Calculated properties

α-quartz SiO2 [P3221], As on Si's site next to P on Si's site, charge -1, spin 1/2, about C1 symmetry, nucleus: O with 1 Si at 1.57 Å and 1 As at 1.93 Å, 1.93 Å from the atom with the most spin by r2SCAN on HSE06 geometries (remark: this charge is never the stable one; in a test radical the isotropic part was over 25% off the all-electron value) → ¹⁷O isotropic hyperfine coupling constant -27.1 MHz, uniaxial hyperfine constant b of the oxygen-17 nucleus (A∥ = a + 2b) -9.96 MHz
wurtzite ZnO, Ni_Zn center, charge +1, spin 3/2, about C3v symmetry, nucleus: O with 4 Zn at 1.95 to 1.98 Å, 4.96 Å from the atom with the most spin, mean of 6 alike by hybrid DFT (HSE06) → ¹⁷O isotropic hyperfine coupling constant -0.44 MHz, uniaxial hyperfine constant b of the oxygen-17 nucleus (A∥ = a + 2b) -0.35 MHz, ¹⁷O quadrupole coupling constant -0.44 MHz, electric field gradient asymmetry parameter 0.33, spin-up minus spin-down electron count in the atom's Voronoi cell 0.004 electrons, atomic p spin population ρp (PAW sphere) 0.004 electrons
rutile TiO2 [P42/mnm], Fe on Ti's site, charge +2, spin 2, about Cs symmetry, nucleus: O with 1 Fe at 1.90 Å and 2 Ti at 1.95 to 2.00 Å, 1.9 Å from the atom with the most spin, mean of 2 alike by DD-PBE0 on HSE06 geometries → ¹⁷O isotropic hyperfine coupling constant -1.96 MHz, uniaxial hyperfine constant b of the oxygen-17 nucleus (A∥ = a + 2b) 3.07 MHz, ¹⁷O quadrupole coupling constant -4.24 MHz, spin-up minus spin-down electron count in the atom's Voronoi cell 0.067 electrons
hexagonal La2O3, V_O-V_O, charge -3, spin 3/2, on the O site with 4 La at a mean 2.39 Å and the O site with 4 La at a mean 2.39 Å, about C2h symmetry, nucleus: O with 6 La at 2.66 to 2.77 Å, 2.77 Å from the atom with the most spin, mean of 2 alike by PBEsol on HSE06 geometries (remark: the ground state is unsure) → ¹⁷O isotropic hyperfine coupling constant -1.11 MHz, uniaxial hyperfine constant b of the oxygen-17 nucleus (A∥ = a + 2b) -0.30 MHz, ¹⁷O quadrupole coupling constant 0.48 MHz, spin-up minus spin-down electron count in the atom's Voronoi cell 0.021 electrons
InGaZnO4 [P2/m, monoclinic], F_i-F_i, Ga and Zn ordered in rows, charge -1, spin 1/2, about Cs symmetry, nucleus: O with 1 Ga at 1.97 Å and 3 In at 2.15 to 2.24 Å, 2.48 Å from the atom with the most spin, mean of 2 alike by PBEsol on HSE06 geometries (remark: this charge is never the stable one) → ¹⁷O isotropic hyperfine coupling constant -5.18 MHz, uniaxial hyperfine constant b of the oxygen-17 nucleus (A∥ = a + 2b) -8.66 MHz, ¹⁷O quadrupole coupling constant -1.13 MHz, spin-up minus spin-down electron count in the atom's Voronoi cell 0.051 electrons
m-HfO2, C_O-F_O, charge +2, spin 1/2, on the O site with 3 Hf at a mean 2.08 Å and the O site with 3 Hf at a mean 2.08 Å, about C1 symmetry, nucleus: O with 1 C at 1.45 Å and 3 Hf at 2.20 to 2.21 Å, 1.45 Å from the atom with the most spin by DD-PBE0 on HSE06 geometries → ¹⁷O isotropic hyperfine coupling constant -11.0 MHz, uniaxial hyperfine constant b of the oxygen-17 nucleus (A∥ = a + 2b) -12.4 MHz, ¹⁷O quadrupole coupling constant -7.24 MHz, spin-up minus spin-down electron count in the atom's Voronoi cell 0.075 electrons
α-Al2O3 [R-3c], Ge on Al's site next to a vacancy of Al, charge +1, spin 3/2, about C3 symmetry, nucleus: O with 3 Al at 1.87 to 1.94 Å, with the most spin, mean of 3 alike by DD-PBE0 on HSE06 geometries (remark: a state with opposed spins is lower; the ground state is unsure) → ¹⁷O isotropic hyperfine coupling constant -18.0 MHz, uniaxial hyperfine constant b of the oxygen-17 nucleus (A∥ = a + 2b) -42.3 MHz, ¹⁷O quadrupole coupling constant -13.9 MHz, spin-up minus spin-down electron count in the atom's Voronoi cell 0.821 electrons
ZrSiO4 [I41/amd], N on O's site, charge 0, spin 1/2, about Cs symmetry, nucleus: O with 1 Si at 1.62 Å and 2 Zr at 2.13 to 2.27 Å, 2.81 Å from the atom with the most spin, mean of 2 alike by hybrid DFT (HSE06) → ¹⁷O isotropic hyperfine coupling constant -2.35 MHz, uniaxial hyperfine constant b of the oxygen-17 nucleus (A∥ = a + 2b) -2.66 MHz, spin-up minus spin-down electron count in the atom's Voronoi cell 0.013 electrons, atomic p spin population ρp (PAW sphere) 0.011 electrons
bixbyite In2O3, Co_In center, charge +1, spin 1/2, on the In site with 6 O at a mean 2.18 Å, about S6 symmetry, nucleus: O with 4 In at 2.12 to 2.24 Å, 4.06 Å from the atom with the most spin, mean of 6 alike by hybrid DFT (HSE06) → ¹⁷O isotropic hyperfine coupling constant -1.18 MHz, uniaxial hyperfine constant b of the oxygen-17 nucleus (A∥ = a + 2b) -0.48 MHz, ¹⁷O quadrupole coupling constant -1.38 MHz, electric field gradient asymmetry parameter 0.71, spin-up minus spin-down electron count in the atom's Voronoi cell 0.001 electrons, atomic p spin population ρp (PAW sphere) 0.001 electrons
rutile GeO2 [P42/mnm], N on O's site, charge +2, spin 1/2, about C1 symmetry, nucleus: O with 3 Ge at 1.86 to 1.90 Å, 2.49 Å from the atom with the most spin by r2SCAN on HSE06 geometries (remark: this charge is never the stable one; in a test radical the isotropic part was over 25% off the all-electron value) → ¹⁷O isotropic hyperfine coupling constant -2.09 MHz, uniaxial hyperfine constant b of the oxygen-17 nucleus (A∥ = a + 2b) -2.95 MHz
B1 MgO, V_Mg center, charge 0, spin 1, about D4h symmetry, nucleus: O with 6 Mg at 2.08 to 2.15 Å, 2.94 Å from the atom with the most spin, mean of 8 alike by hybrid DFT (HSE06) (remark: HSE06, which gave the structure, may spread the hole too far) → ¹⁷O isotropic hyperfine coupling constant -1.09 MHz, uniaxial hyperfine constant b of the oxygen-17 nucleus (A∥ = a + 2b) -2.49 MHz, ¹⁷O quadrupole coupling constant -0.69 MHz, electric field gradient asymmetry parameter 0.64, spin-up minus spin-down electron count in the atom's Voronoi cell 0.027 electrons, net s-electron spin within the atom's projector augmented-wave sphere 0.001 electrons
monoclinic ZrO2 [P21/c], Ge on Zr's site, charge -1, spin 1/2, about C1 symmetry, nucleus: O with 3 Zr at 2.10 to 2.20 Å, 2.47 Å from the atom with the most spin by hybrid DFT (HSE06) (remark: this charge is never the stable one) → ¹⁷O isotropic hyperfine coupling constant -34.0 MHz, uniaxial hyperfine constant b of the oxygen-17 nucleus (A∥ = a + 2b) -7.64 MHz, ¹⁷O quadrupole coupling constant -0.72 MHz, electric field gradient asymmetry parameter 0.79, spin-up minus spin-down electron count in the atom's Voronoi cell 0.057 electrons, net s-electron spin within the atom's projector augmented-wave sphere 0.004 electrons
β-Si3N4, Mg_Si-O_N, charge +1, spin 1, on the N site with 3 Si at a mean 1.74 Å, about C1 symmetry, nucleus: O with 2 Si at 1.68 to 1.71 Å and 1 Mg at 1.94 Å, part of the defect, 3.24 Å from the atom with the most spin by r2SCAN on HSE06 geometries (remark: in a test radical the isotropic part was over 25% off the all-electron value) → ¹⁷O isotropic hyperfine coupling constant 0.59 MHz, uniaxial hyperfine constant b of the oxygen-17 nucleus (A∥ = a + 2b) -0.17 MHz
hafnon (HfSiO4), Al_Si center, charge +1, spin 1, about C2 symmetry, nucleus: O with 1 Si at 1.63 Å and 2 Hf at 2.13 to 2.27 Å, 2.77 Å from the atom with the most spin, mean of 2 alike by hybrid DFT (HSE06) (remark: a lower, rearranged state exists) → ¹⁷O isotropic hyperfine coupling constant -1.99 MHz, uniaxial hyperfine constant b of the oxygen-17 nucleus (A∥ = a + 2b) -2.53 MHz, ¹⁷O quadrupole coupling constant -2.57 MHz, electric field gradient asymmetry parameter 0.82, spin-up minus spin-down electron count in the atom's Voronoi cell 0.026 electrons, net s-electron spin within the atom's projector augmented-wave sphere 0.001 electrons
cubic Y2O3 [Ia-3, cubic], N_O center, charge 0, spin 1/2, about C1 symmetry, nucleus: O with 4 Y at 2.25 to 2.34 Å, 2.95 Å from the atom with the most spin by DD-PBE0 on HSE06 geometries → ¹⁷O isotropic hyperfine coupling constant -3.28 MHz, uniaxial hyperfine constant b of the oxygen-17 nucleus (A∥ = a + 2b) -2.87 MHz, ¹⁷O quadrupole coupling constant -0.61 MHz, spin-up minus spin-down electron count in the atom's Voronoi cell 0.015 electrons
ordered Hf0.5Zr0.5O2 [Pc, monoclinic], Cu_Hf center, polar orthorhombic phase, Hf and Zr in alternate (001) planes, charge -2, spin 1/2, about C1 symmetry, nucleus: O with 1 Hf at 2.11 Å, 2 Zr at 2.12 to 2.21 Å and 1 Cu at 2.19 Å, 2.19 Å from the atom with the most spin by DD-PBE0 on HSE06 geometries → ¹⁷O isotropic hyperfine coupling constant -25.8 MHz, uniaxial hyperfine constant b of the oxygen-17 nucleus (A∥ = a + 2b) -8.63 MHz, ¹⁷O quadrupole coupling constant -0.69 MHz, spin-up minus spin-down electron count in the atom's Voronoi cell 0.047 electrons
sinoite (Si2N2O), Al_Si center, charge +1, spin 1, about C1 symmetry, nucleus: O with 2 Si at 1.61 to 1.64 Å, 2.71 Å from the atom with the most spin by PBEsol on HSE06 geometries → ¹⁷O isotropic hyperfine coupling constant -1.07 MHz, uniaxial hyperfine constant b of the oxygen-17 nucleus (A∥ = a + 2b) -3.08 MHz, ¹⁷O quadrupole coupling constant -4.96 MHz, spin-up minus spin-down electron count in the atom's Voronoi cell 0.037 electrons
zinc-blende GaAs [F-43m, cubic], O_As center, charge 0, spin 1/2, about C3v symmetry, nucleus: O with 3 Ga at 2.01 Å, part of the defect, 3.03 Å from the atom with the most spin by r2SCAN on HSE06 geometries (remark: this charge is never the stable one; in a test radical the isotropic part was over 25% off the all-electron value) → ¹⁷O isotropic hyperfine coupling constant -138 MHz, uniaxial hyperfine constant b of the oxygen-17 nucleus (A∥ = a + 2b) -6.33 MHz
beta-Ga2O3, Na_Ga center, charge -1, spin 1/2, on the Ga site with 6 O at a mean 2.00 Å, about C1 symmetry, nucleus: O with 2 Ga at 1.77 to 1.78 Å and 1 Na at 2.11 Å, 3.18 Å from the atom with the most spin by hybrid DFT (HSE06) → ¹⁷O isotropic hyperfine coupling constant -3.41 MHz, uniaxial hyperfine constant b of the oxygen-17 nucleus (A∥ = a + 2b) -3.04 MHz, spin-up minus spin-down electron count in the atom's Voronoi cell 0.016 electrons, net s-electron spin within the atom's projector augmented-wave sphere 0.001 electrons, atomic p spin population ρp (PAW sphere) 0.015 electrons